Calculated properties

We ran ωB97M-V/SMD//B3LYP-D4 with 12 explicit outer waters on [WCl(OH)4(H2O)]⁻(aq) (six-coordinate octahedral, total spin 1) and found that its total intrinsic atomic orbital charge on the outer waters is -0.22 e.